Simulation summary

## ligand substitution in aqueous medium ([Hf(OH)4(H2O)2] + C3H7NO3 ⇄ [Hf(C3H6NO3)(OH)3(H2O)] + 2 H2O), ligand, in any protonation state: L-serinate
LC-ωPBE-D3(BJ)/SMD//B3LYP-D4 with no outer waters results
remark: not checked against measurements, and ωB97M-V/SMD's mean absolute error on binding constants is 9.3 log units
log10 of the equilibrium constant at 25 °C: 4.4

## amorphous SiBCN with 8 at.% H (Si28B24N54C8H10 model), reaction B-N + CH3OH → B-OCH3 + H-N of one molecule with one B-N bond, at one 1.46 Å bond picked for a low transition state, with the attacked B bonded to 2 N and 1 C, and the leaving N to 1 B and 2 Si at angles of 109° and 114° to the bond, before the molecule comes
r2SCAN+rVV10 results
remark: the glass is a bond-switching model
Bader charge of the attacked B: 2.12 e
Bader charge of the leaving N: -2.32 e

## F-43m CdTe host with bromine incorporated at 1.56% of the tellurium lattice positions (2.3×10²⁰ cm⁻³), neutral dopants in a periodic supercell, undoped r2SCAN+rVV10 lattice parameters
DFT (r2SCAN) results
remark: the same calculation in HSE06 missed its lab check
change from spin-orbit coupling in the optical effective mass (undoped host with as many electrons in rigid bands): 1 %

## baddeleyite (ZrO2), Pd_Zr defect, spin-1 center in the +2 charge state, symmetry close to C1
DD-PBE0 on HSE06 geometries results
remark: a lower, rearranged state exists
net spin on all the O atoms: 1.98 electrons
net spin on all the Pd atoms: 0.07 electrons
net spin on all the Zr atoms: -0.06 electrons

## BN in F-43m, Mg_B–H_i center, charge -1, spin 1/2, about C3v symmetry, nucleus: H with 3 B at 1.61 Å, 1 Mg at 1.67 Å and 3 N at 1.83 Å, part of the defect and with the most spin
hybrid DFT (HSE06) results
remark: this charge is never the stable one
principal ¹H hyperfine value (smallest in size): 1332 MHz
principal ¹H hyperfine value (middle in size): 1332 MHz
principal ¹H hyperfine value (largest in size): 1337 MHz

## amorphous InGaZnO_x (In/Ga/Zn molar ratio 5/1/3), Zn atom (neighbours O at 1.99, 2.03, 2.04 and 2.21 Å; H at 1.66 Å; nearest metal In at 2.99 Å; 1.66 Å from the defect) at an O vacancy holding one H (charge -1; as H on metal; the missing O was bonded to 3 In and 1 Zn; nearest metals In at 1.6 Å, In at 2.0 Å, Zn at 2.1 Å, In at 2.7 Å and In at 3.4 Å)
HSE06 ΔSCF on r2SCAN geometries results
remark: not checked against measurements; a learned potential made the glass; it may ionize in a larger cell; metals trap two of the electrons, and in HSE06 such forms are almost never as stable as charge +1; without the cell's charged background, about 0.2 eV higher per unit of positive charge
core-level Zn 2p binding-energy shift (relative to its element's mean in the defect-free film): -0.31 eV

## SiH3N(CH3)2 on Ni-terminated δ-Ni2Si(100) (b < a < c setting) with 2.9 PF3 nm⁻² preadsorbed, 1.05 nm² surface supercell
rev-vdW-DF2 results
remark: the layer rearranges into a higher form than its reference, and a lower one may exist; an adsorbed state may be short-lived; it may split as it lands
shortest bond from adsorbate N to surface Ni: 2.11 Å
shortest bond from adsorbate Si to surface Ni: 2.22 Å
shortest bond from adsorbate Si to surface Si: 2.90 Å
shortest bond from adsorbate H to surface Ni: 1.55 Å
C-N bond length within the adsorbate: 1.49 Å
N-Si bond length within the adsorbate: 1.85 Å

## amorphous InGaZnO_x (In/Ga/Zn molar ratio 1/1/4), O atom (bonded to 1 In, 1 Ga and 2 Zn; 2.98 Å from the defect) at an O vacancy holding one H (charge +1; as H on metal; the missing O was bonded to 2 Ga and 2 Zn; nearest metals Ga at 1.8 Å, Ga at 1.9 Å, Zn at 2.5 Å, Zn at 2.7 Å and Zn at 3.3 Å)
DFT (r2SCAN) results
remark: not checked against measurements; a learned potential made the glass; includes a lasting rearrangement of the glass; without the cell's charged background, about 0.2 eV higher per unit of positive charge; with the core hole its sign may differ
initial-state O 1s binding-energy shift (relative to its element's mean in the defect-free film): 0.48 eV
initial-state O 1s binding-energy shift (relative to the same atom without the defect): -0.01 eV

## pristine Al(110) after an uptake of 1.1 O atoms nm⁻², recoil ejection of O from the surface, topmost O, bonded to 3 Al atoms of the slab, initial velocity along the outward normal, 0.90 nm² supercell, T = 0 K
r2SCAN molecular dynamics results
remark: not checked against measurements
outward kinetic energy left to the O once it has escaped (estimated after a recoil of 9.075 eV): 0.10 eV
outward kinetic energy left to the O once it has escaped (estimated after a recoil of 10.22 eV): 1.75 eV

## β-Si3N4(0001) with respective NH2 and NH surface densities of 6.0 and 6.0 nm⁻², reaction N-SiH(NMe2)2* + N → N-SiH(NMe2)(NMeCH2)* + NH (hydrogen abstraction by a radical; following N-H* + SiH(NMe2)3 → N-SiH(NMe2)2* + HNMe2; the grafted Si is bonded to one NH of the surface), 1.50 nm² surface cell
r2SCAN+rVV10 results
highest occupied level of the slab (after the step, with any gaseous product gone, relative to vacuum): -3.20 eV
lowest unoccupied level of the slab (after the step, with any gaseous product gone, relative to vacuum): -1.07 eV
change in the cell's outward dipole (after the step, with any gaseous product gone, from the surface before the step): -0.20 e Å

## hydroxyl-terminated α-Al2O3(0001) (15.3 μ-OH/nm²), band of the bend of OH bonded to two Al and Ru (the 3rd highest in wavenumber of 3 such; 2 modes per cell) at the reacting site after the step O-H* + Ru(EtCp)2 → O-Ru(EtCp)* + EtCpH, 1.4 nm² supercell
r2SCAN+rVV10 results
remark: such values missed their lab check in r2SCAN+rVV10; the product may have lower forms
harmonic wavenumber (intensity-weighted mean): 891 cm-1

## gallium zinc oxide (amorphous, 1 Ga per 5 Zn), Zn atom (bonded to 4 O at 1.95 to 2.05 Å), quenched, defect-free, sample ID 6
r2SCAN with semicore states results
remark: such values missed their lab check; a learned potential made the glass
quadrupole coupling C_Q of ⁶⁷Zn: -19.5 MHz

## F-terminated Si(100)-(2×1) (one F per dimer atom), surface Si atom (bonded to F and 2 Si, and to C of the adsorbate; 1.4 Å below the adsorbate-free surface's top heavy atom) beside reacted hexafluorobutadiene (split into C4F5 (on Si) and F (on Si)), 0.85 nm⁻² coverage
HSE06 ΔSCF on r2SCAN+rVV10 geometries results
remark: its lab check passed, but had no case like this; other products may be lower
core-level Si 2p3/2 binding energy (from the vacuum level of the adsorbate-free surface, calibrated to one measured line): 107.27 eV
core-level Si 2p3/2 binding-energy shift (relative to the substrate's own line): 1.55 eV

## reaction Mo((CH3)3CN)2(N(CH3)2)2* → Mo(CH3C(CH2)(CH3)N)((CH3)3CN)(N(CH3)2)2* + H* on Mo(321) precovered with 7.8 H per nm², 1.67 nm² surface supercell
RPBE//rev-vdW-DF2 results
remark: the reactant is unbound in this method, so this means little
activation barrier from the adsorbed reactant: 0.64 eV

## gaseous SbBr2(NH2), name: amidodibromoantimony
binary-encounter-Bethe (BEB) theory on G0W0 levels//ωB97X-D3(BJ) results
remark: not checked against measurements
total electron-impact ionization cross section at 70 eV: 15.9 Å²
total electron-impact ionization cross section at 100 eV: 14.8 Å²
total electron-impact ionization cross section at 200 eV: 11.1 Å²
total electron-impact ionization cross section at 500 eV: 6.20 Å²
total electron-impact ionization cross section at 1000 eV: 3.68 Å²

## ZnInGaO4 in R3m, W on In's site, ordered model, charge +2, 1 unpaired electron
DFT-PBEsol results
remark: its small supercell probably lowers the symmetry; sensitive to a small gap between the defect's levels
stretching force constant between W and O (the nearest O): 10.1 eV/Å²
stretching force constant between W and O (the 2nd nearest O): 7.1 eV/Å²
stretching force constant between W and O (the 3rd to 4th nearest O): 7.0 eV/Å²
stretching force constant between W and O (the 5th nearest O): 6.4 eV/Å²
stretching force constant between W and O (the 6th nearest O): 5.6 eV/Å²

## C diffusion away from the bulk at the Sc-terminated ScSi(010) surface, axes c < a < b, 1.7 C atoms/nm², from its most stable site 2.15 to 4.3 Å deep to that up to 2.15 Å deep
RPBE + harmonic transition-state theory on rescaled rev-vdW-DF2 geometries and vibrations results
remark: not checked against measurements; run without spin, though it may be magnetic
log10 of the rate constant in s⁻¹ (200 °C): -3.0
log10 of the rate constant in s⁻¹ (300 °C): -0.2
log10 of the rate constant in s⁻¹ (400 °C): 1.8

## interstitial O in amorphous In-Ga-Zn oxide (In:Ga:Zn = 1:2:1), at a site where it rests at charge 0 as a peroxide ion, with O bonded to Ga at 1.91 Å, Zn at 1.94 Å, and O bonded to Ga at 1.87 Å
hybrid DFT (HSE06) results
remark: a learned potential made the glass; not checked against measurements, and a related check on crystals missed; a single hole may be bound too weakly; one site in one model; includes a lasting rearrangement of the glass
effective correlation energy U: -0.61 eV

## 4H-SiC(0001), with one H on each top Si atom, etch step (*C)3Si(OH) + H2O(g) → (*C)2Si(OH)2 + *CH (H2O breaking the Si-C back bond), 0.98 nm² cell
HSE06-D3(BJ)//r2SCAN+rVV10 results
remark: not checked against measurements; on the hexagonally stacked one of this polytype's two terraces
adsorption energy before reaction (negative if bound): -0.36 eV
reaction energy (from the separated reactants to the product): 1.43 eV

## polar orthorhombic (Pca2_1) Hf0.5Zr0.5O2, Gd on 6.25% of cation sites, Si on 3.12% of cation sites, compensating O vacancies on 1.56% of O sites, stress-free, one Zr15Hf14Gd2SiO63 SQS, monodomain, 1 = long axis, 3 = polarization direction with fluorite as the nonpolar reference
DFT (r2SCAN) results
remark: not checked against measurements
piezoelectric constant d33: -0.3 pm/V
piezoelectric constant d31: -1.9 pm/V
piezoelectric constant d32: -1.8 pm/V
piezoelectric constant d15: 1.2 pm/V
piezoelectric constant d24: 12.4 pm/V
piezoelectric constant d33,f of a clamped film (along c): -1.43 pm/V

## indium gallium oxide (amorphous, 1 In per 5 Ga), O atom (bonded to 3 Ga at 1.87 to 1.89 Å), quenched, defect-free, sample ID 3
LAK on r2SCAN geometries results
remark: such values missed their lab check; a learned potential made the glass
quadrupole coupling C_Q of ¹⁷O: 5.77 MHz

## alpha-cristobalite SiO2 (101) surface carrying 4.9 × 10¹⁴ single silanols/cm², band of the bend of OH bonded to Si (mixed with the Si-O stretch of OH bonded to Si; motion of the slab's own bonds; the higher in wavenumber of 2 such; 2 modes per cell) at the reacting site after the step Y-O-H* + HfCl4 → Y-O-HfCl3* + HCl (earlier: YCp3 binds at O-H and loses Cp as CpH, then H2O replaces the grafted group's Cp with OH, releasing CpH (twice)), 1.6 nm² supercell
r2SCAN+rVV10 results
remark: not checked against measurements; one OH had gained or lost an atom beforehand, which the equation doesn't show; the product may have lower forms
infrared intensity (per cell, field normal to the surface): 53 km/mol

## near-interfacial V_O in an amorphous La2O3/SiO2 bilayer, both layers amorphous, 1.2 Å into the amorphous SiO2 from interface 1, total charge 0, reaction: Si-Si + HF → Si-F + H-Si
DFT (r2SCAN) results
remark: one path at one site in one model; may include a change elsewhere in the stack; the products have a lower arrangement; not checked against measurements
energy of the final state relative to the neutral site alone and HF in the gas: -1.78 eV

## clean Si0.5Ge0.5(100)-p(2×2) with buckled dimers, C atom (bonded to 3 H and C; one of 2 alike) of intact adsorbed iPrOH, 0.82 nm⁻² coverage
HSE06 ΔSCF on r2SCAN+rVV10 geometries results
remark: one random arrangement of the alloy
core-level C 1s binding energy (from the vacuum level of the adsorbate-free surface, calibrated to one measured line): 290.15 eV